{"compound": "amorphous HfO2 with 6.7 F per nm²", "system": "surface Hf atom (bonded to 5 O and F, and to Cl of the adsorbate; 3.4 Å below the adsorbate-free surface's top heavy atom) beside intact adsorbed ZrCl4, coverage 0.84 per nm²", "method": "HSE06 ΔSCF on r2SCAN+rVV10 geometries", "remark": "its lab check passed, but had no case like this; one small patch, and a learned potential made the glass; the surface is metastable, as it has a lower form; a bond of the surface opens; less sure for a transition metal in a compound", "EB(Hf 4f7/2) − EB(substrate Hf 4f7/2) [eV]": 0.61}